Computed values

We ran DFT (r2SCAN) on Pd₇Cu₂Zn₂ (C2/m) and found that its small-sphere absorption in water over the 400–700 nm range is 16 μm²/μm³ and its small-sphere absorption in water over the 700–1350 nm range is 4.7 μm²/μm³. We ran DFT (r2SCAN) on CaY2CuAu2In3 (Amm2) and found that its electric field gradient (EFG) Vzz at calcium nuclei is -1.48 ×10²¹ V/m², its Ca quadrupolar asymmetry parameter ηQ is 0.73, its Ca quadrupolar coupling constant CQ (absolute value) is 1.46 MHz, its position of the highest-frequency peak in the calcium NQR spectrum is 0.296 MHz, its electric field gradient (EFG) Vzz at yttrium nuclei is 3.30 ×10²¹ V/m² and its Y quadrupolar asymmetry parameter ηQ is 0.48. When CeNiSiH₂ (P6₃/mmc) is calculated with hybrid DFT (HSE06), the maximum magnitude of the atomic-sphere moment μ(Ce) is 0.88 Bohr magnetons. When Ba2CaSnS4 (P2/m) is calculated with r²SCAN+rVV10, the average Bader volume of Ba is 26.6 Å3, the average Bader volume of Ca is 14.2 Å3, the average Bader volume of Sn is 23.9 Å3 and the average Bader volume of S is 33.3 Å3. When Ca₄PtSn₃ (Pmm2) is calculated with DFT (r2SCAN), the interband ε2 at 0.5 eV is 16, the interband ε2 at 0.75 eV is 21, the interband ε2 at 1 eV is 14, the interband ε2 at 1.25 eV is 12, the interband ε2 at 1.5 eV is 11 and the interband ε2 at 2 eV is 15. We ran r²SCAN+rVV10 on C19H13IN2O2 (P21) and found that its first-neighbor distance r(C–H) is 1.08 Å, its first-neighbor distance r(C–O) is 1.21 Å, its first-neighbor distance r(C–N) is 1.30 Å, its C–C nearest-neighbor distance is 1.37 Å and its first-neighbor distance r(C–I) is 2.10 Å. We ran DFT (r2SCAN) on barium bismuth tantalate (Cmc2₁) and found that its first-neighbor distance r(Ta–O) is 1.87 Å, its first-neighbor distance r(Bi–O) is 2.16 Å and its first-neighbor distance r(Ba–O) is 2.78 Å. When Y₃CF₃ (R-3) is calculated with hybrid DFT (HSE06), the calculated bandgap is 0.00 eV.